Computed values

According to r²SCAN, Ni₃Rh₃Sc₂ in Pmmm, no. 47 has a field gradient Vzz (Sc) of 0.45 ×10²¹ V/m², a field gradient's asymmetry (Sc) of 0.38, a quadrupole coupling size (Sc) of 2.38 MHz and a highest NQR line (Sc) of 0.503 MHz.
At the r²SCAN level, Y3Ir2 in R-3c shows a mean Bader basin volume (Y) of 18.4 Å³ and a mean Bader basin volume (Ir) of 37.1 Å³.
At the r2SCAN+rVV10 level, C18H18S4 in P21/c shows a formation energy of -0.01 eV per atom.
According to r²SCAN, AlIn₂Mg₅ in I4/mmm, no. 139 has a unscreened plasma energy of free electrons of 7.74 eV, a least unscreened plasma energy over polarisations of 7.27 eV, a lowest plasmon of 11.77 eV, a plasmonic quality −ε1/ε2 at 633 nm of 1.8, a sunlight absorbed by an opaque piece of 15 % and a daylight through a 10 nm film of 15 %.